Computed values

Calculations on Mg4S2SeTe in P3m1 with PBE yield a lattice constant a of 4.215 Å, a lattice constant c of 13.82 Å, a density of 2.873 g/cm³, a mean distance to the nearest neighbour of 2.529 Å, a shortest distance from Te to its first shell of neighbours of 2.717 Å and a longest distance from Te to its first shell of neighbours of 2.807 Å.

Calculations on monoclinic BrCs₃I₂ in #12 (+3% biaxial strain parallel to (010)) with PBEsol yield a volume of 45 Å³ per atom.

With PBEsol, we obtain for monoclinic yttrium niobate in #4 (-3% biaxial (001) strain at constant perpendicular cell length) a theoretical smallest direct gap of 2.723 eV. When unstrained YNbO4 (C2/c) is measured, the band gap is 4.1 eV.

Calculations on monoclinic Al₂NiPt in #4 (+1.6% biaxial (010) strain at constant perpendicular cell length) with SCAN yield an energy relative to the unstrained cell of 9.138 meV/atom and a mean in-plane stress, positive in tension of 6.781 GPa.